When Ga4AlAsP4 (No. 160) is calculated with PET-OMAD-S (machine-learned potential), the C44 is 37.99 GPa, the Poisson's ratio νH in the Hill approximation is 0.262, the hardness (Vickers, empirical estimate) is 6.516 GPa, the vL (polycrystal) is 5.742 km/s, the transverse acoustic velocity vT in polycrystalline form is 3.263 km/s and the Debye temperature (elastic) is 393.5 K.

When SrCu2O3 (Cmmm) (at 10 GPa) is calculated with PBEsol (remark: doubtful), the d_min(Cu–first shell) is 1.864 angstrom.

When InGaAl2N4 (No. 25) is calculated with r2SCAN, the mass density is 5.181 g cm⁻³, the nearest-neighbor distance averaged over all atoms is 1.936 angstrom, the lattice parameter along the a axis is 3.211 angstrom, the length of lattice vector b is 6.463 angstrom, the c lattice constant is 4.548 angstrom and the N-site bond length averaged over the 4 nearest neighbours is 1.976 angstrom.

We ran PBEsol on Zr2TiN3 (Immm) and found that its average volume per atom is 11.0 Å^3/atom.

When ordered Sn0.375Ge0.25Si0.375 (No. 8) is calculated with LDA (remark: doubtful: the gap is so narrow that the bands may be crossed or inverted), the calculated energy gap is 0.10 eV.

When NbZn3Pt4 (I4/mmm) is calculated with PBEsol, the compression modulus is 213 GPa.

We ran r2SCAN on ferroelectric LN ((0001) in-plane biaxial strain of +2%) and found that its ε(0) is 38.0. Measurements on unstrained LiNbO3 (R3c) find a static permittivity of 28 (single crystal, 298 K, component along modulating field).

When W2CrS4Se2 (No. 156) is calculated with HSE12, the calculated direct gap Eg,dir is 1.333 eV.

We ran MACE-MPA-0 (machine-learned potential) on AuCuZn (No. 156) and found that its average volume per atom is 14.9 Å^3/atom.

We ran LDA on Mg2PdO4 (No. 65) (remark: doubtful) and found that its me* is 0.88 mₑ.

We ran PBEsol on BaYAg4 (C2/m) and found that its mean density of states in a window of roughly ±0.4 eV centred on EF is 0.594 states/eV per atom and its highest phonon frequency at q = 0 for the cell used in the calculation is 159.7 cm⁻¹.

When C54 TiSi2 (Fddd) is calculated with r2SCAN, the electron-phonon resistivity at 300 K is 11.2 μΩ·cm. In the lab, it shows a resistivity of 15 μΩ cm (bulk).

We ran PBEsol on ordered Sn0.25Ge0.625Si0.125 (No. 156) (uniaxial strain ε = -3% along [0001]) (remark: without LO-TO splitting) and found that its highest phonon wavenumber at q = 0 (without LO–TO splitting) is 384 cm⁻¹.

We ran r2SCAN on geikielite (magnesium metatitanate) (No. 148) (uniaxial strain ε = -4.5% along [0001]) and found that its mean transverse normal strain is 0.920 %.

We ran PBEsol on Ir2Ag (No. 139) and found that its ab-plane electron-phonon resistivity at 300 K is 10.84 μΩ·cm, its phonon-limited resistivity along the c axis at 300 K is 13.72 μΩ·cm, its electron-phonon coupling parameter is 0.264 and its electronic mean free path at T = 300 K is 9.740 nm.

When Ag2HgGeSe4 (I-42m) (on the lattice of K2HgGeSe4) is calculated with PBEsol, the mean density of states in a window of roughly ±0.2 eV centred on EF is 0.296 states/eV per atom.

We ran PBEsol on KInCl2 (No. 166) and found that its orientationally averaged effective hole mass (harmonic average) is 2.578 mₑ, its C11 is 7.95 GPa, its C12 is 4.67 GPa, its C13 is 9.57 GPa and its C33 is 44.54 GPa.

We ran vdW-DF3-opt1 on Hf4PbGeAs6 (No. 121) and found that its average volume per atom is 19.5 Å^3/atom.

When Ag2HgCl2Br2 (No. 5) is calculated with LAK, the calculated direct gap Eg,dir is 1.682 eV.

When CoAl3 (Cmcm) (on the lattice of AgAl3) is calculated with HSE06, the calculated energy gap is 0.00 eV.

When Y2PdAg (P4/mmm) (+2% biaxial strain in the (110) plane, other dimensions held) is calculated with HSE06 (remark: doubtful), the Fermi velocity averaged over the Fermi surface is 6.556 10⁵ m/s and the E_strain is 9.622 meV/atom.

We ran r2SCAN on In3Ga4P6As (No. 160) ((0001) in-plane biaxial strain of -3%) (remark: without LO-TO splitting) and found that its highest phonon wavenumber at q = 0 (without LO–TO splitting) is 394 cm⁻¹.

When Ba3HfZrTiO9 (No. 156) ((0001) in-plane biaxial strain of +1%) is calculated with LDA, the calculated direct gap Eg,dir is 2.622 eV.

We ran optB88-vdW on NaAgFeBr4 (No. 10) and found that its average volume per atom is 26.6 Å^3/atom.